Computed values

interstitial hydrogen in low-density amorphous InGaZnO4 (5.53 g/cm³), sample #6, 168 atoms; DD-PBE0 + transition-state theory with r2SCAN prefactors (remark: a learned potential made the glass; the activation energy is too high, to judge by measurements); log10 D_eff [cm²/s] (T = 100 °C, EF = CBM, trapping at q = -1): -21.6; log10 D_eff [cm²/s] (T = 200 °C, EF = CBM, trapping at q = -1): -17.3; log10 D_eff [cm²/s] (T = 300 °C, EF = CBM, trapping at q = -1): -14.6; log10 D_eff [cm²/s] (T = 400 °C, EF = CBM, trapping at q = -1): -12.7